First-principles data

## amorphous In-Zn-O with In:Zn = 1:2, O atom (of a hydroxyl; neighbours In at 2.09 Å (which has 5 O), In at 2.17 Å (6 O); H at 0.980 Å; 0.98 Å from the defect) at interstitial H (charge +1; as a hydroxyl; nearest metals Zn at 2.3 Å, In at 2.6 Å, In at 2.8 Å, In at 2.9 Å and Zn at 3.2 Å)
r²SCAN with a full core hole results
remark: such values missed their lab check; a learned potential made the glass
ΔE_onset (O K-edge XAS, relative to the same atom without the defect): 2.12 eV
shift of the intensity-weighted mean energy of the O K-edge absorption vs. the same atom with the defect absent: 0.81 eV

## bilayer of SnSSe (Se-Sn-S from the bottom) on SnSSe (S-Sn-Se from the bottom) in AbC AbC stacking, stacking listed bottom to top, anions in uppercase
rev-vdW-DF2 with spin-orbit coupling results
remark: not checked against measurements
VBM at Γ relative to the vacuum level above: -6.316 eV
wavefunction weight on layer 1 from the bottom at the valence band edge E_v: 50 %
wavefunction weight on layer 2 from the bottom at the valence band edge E_v: 50 %
M-point conduction-band minimum (CBM) measured from the upper-surface vacuum level: -5.699 eV
CBM weight on layer 1 from the bottom: 50 %
CBM weight on layer 2 from the bottom: 50 %